Compound  System  Theory  Remark  Transition-state Ru-C distance of the reacting pairs, shorter of the two [Å]  d_long(Ru-C) of the reacting pairs at the TS [Å]
bare Ru(0001)  reaction Ru(chd)(CO)3 → Ru(chd)(CO)2* + CO* (Ru(chd)(CO)3 = tricarbonyl(1,3-cyclohexadiene)ruthenium) at a full inhibitor layer of trimethoxy(propyl)silane (bound by Si(nPr)(OMe)3 → SiC6H15O3* + ½ H2; 1.9 per nm²), less one molecule per cell,, 1.57 nm² cell  r2SCAN+rVV10  an unconfirmed saddle  2.03  2.62